Computed values

When the gas-phase dissociative electron attachment e⁻ + SiH3(StBu) → SiH3 + StBu⁻ is calculated with PBE0-D3(BJ)//ωB97X-D3(BJ) (remark: not checked against measurements), the 0 K thermochemical limit for the reaction is 1.59 eV.
We ran ωB97M-V//r2SCAN+rVV10 on SiF4 adsorbed on α-cristobalite SiO2(101) with 2.4 OSiMe3 and 2.4 OH per nm² (coverage 0.61 per nm², intact) (remark: not checked against measurements; one of several forms of this termination; at best metastable, as a reacted form is lower in r2SCAN+rVV10) and found that its electronic adsorption energy ΔE_ads, exothermic negative is -0.41 eV.
When the reaction N-H* + Ru(EtCp)2 → N-Ru(EtCp)* + EtCpH (Ru(EtCp)2 = bis(ethylcyclopentadienyl)ruthenium) on amorphous Si3N4 with 4.3 NH2 and 4.3 NH per nm² (1.16 nm² cell) is calculated with ωB97M-V//r2SCAN+rVV10 (remark: not checked against measurements; its edge-sharing tetrahedra may be unusually reactive; one patch of a glass that a learned potential made; the slab has a lower form), the ΔE, separated reactants → adsorbed products is 1.34 eV, the reaction energy between isolated reactants and isolated products is 1.82 eV and the energy cost of desorbing the volatile by-product is 0.48 eV.
When polar orthorhombic (Pca21) ZrO2 with Ge on 6.25% of the cation sites ((001) film at -1% biaxial strain, one quasi-random Zr30Ge2O64 cell, uniform polarization reversal through the tetragonal structure) is calculated with DFT-PBEsol (remark: the same calculation in r2SCAN+rVV10 missed its lab check; real films switch at far lower fields), the E_c (intrinsic, max. path slope, forward) is 9.4 MV/cm and the E_c,int from the path's maximum slope, backward direction is 7.2 MV/cm.
When the mean line of the regular Si atoms inside the amorphous SiO2 on the channel's lower face in a stack of Si(001)/SiO2/Al2O3 stack is calculated with PBEsol on HSE06 geometries (remark: one small model of the interface; the frozen core made Si's shifts 12% too large in test molecules), the standard deviation of the initial-state Si 2p core-level shift across atoms is 0.39 eV.
We ran DFT-r2SCAN on an O atom (bonded to 2 In and 2 Zn; 1.86 Å from the defect) at interstitial H (charge +1; as a hydroxyl; nearest metals Zn at 2.5 Å, In at 2.5 Å, In at 2.7 Å, In at 2.7 Å and In at 2.8 Å) in amorphous InZnO_x (In/Zn = 1/2) (remark: not checked against measurements; a learned potential made the glass; without the cell's charged background, about 0.2 eV higher per unit of positive charge; with the core hole its sign may differ) and found that its O 1s binding energy shift without final-state effects, relative to the O average in the defect-free film is 0.45 eV and its initial-state O 1s core-level shift (CLS) from the same atom's binding energy in the pristine structure is 0.33 eV.
When Hf diffusing by the vacancy mechanism in CuAl2 [#140] (substitutional on the Al site, paired with V_Al) is calculated with DFT-r2SCAN, the Q_Bader(Hf), lowest-energy state is 1.30 e, the m_Hf, lowest-energy state is 0.0 Bohr magnetons, the relaxation volume in the lowest-energy state is -7.6 Å^3, the shortest Hf–Al interatomic distance in the most stable configuration is 2.86 angstrom and the shortest Hf–Cu interatomic distance in the most stable configuration is 3.16 angstrom.
When the Si-C pair (Si_Al–C_Al) in α-Al2O3 (q = +2, point group C3) is calculated with HSE06 at r2SCAN's lattice, the average C–O bond length (3 bonds of the defect C, 80-site supercell, single k-point) is 1.293 angstrom and the average Si–O bond length (3 bonds of the defect Si, 80-site supercell, single k-point) is 1.772 angstrom.
When the Tc–Pd pair (neutral atoms, isolated) (state: lowest found, ratio: interaction energy / unscreened nuclear repulsion energy) is calculated with scalar-relativistic r2SCAN (remark: not checked against measurements), the φ(r = 0.7 Å) is 0.0234, the φ(r = 0.8 Å) is 0.0154 and the φ(r = 0.9 Å) is 0.0102.
We ran RPBE//rev-vdW-DF2 on Al(N(CH3)2)3Cl* → Al(N(CH3)2)3* + Cl* on the Al/Sc-terminated Al3Sc(111) surface and found that its E_TS − E_IS, with the adsorbed reactant as initial state is 0.40 eV.
When Ag diffusing by the vacancy mechanism in Zr [#194] (substitutional on the Zr site, paired with V_Zr) is calculated with RPBE on r2SCAN geometries (remark: the same calculation in r2SCAN missed its lab check on differences between solutes), the intrinsic diffusion activation energy (equilibrium vacancies) is 2.69 eV and the extrinsic diffusion activation energy (fixed vacancy concentration) is 0.64 eV.
We ran r2SCAN+rVV10 on a polar o-phase (Pca21) ZrO2 (011) film with 8 layers of metal ions and vacuum on both sides (polar c axis, coverage of 3 NH3 per 38 Å² on each face) (remark: not checked against measurements; it may have no barrier to the lower form; only metastable) and found that its avg. NH2–cation bond length (NH2 bound to 1 cation, negative polar face) is 2.20 angstrom, its average QTAIM charge of NH2 with 1 cation neighbor at the surface with negative polarization charge is -0.64 e, its avg. NH3–cation bond length (NH3 bound to 1 cation, negative polar face) is 2.37 angstrom, its average QTAIM charge of NH3 with 1 cation neighbor at the surface with negative polarization charge is 0.04 e, its avg. O bond length (O CN = 2, negative polar face) is 2.06 angstrom and its average Bader charge of O bonded to 2 cations at the negative polar face is -1.30 e.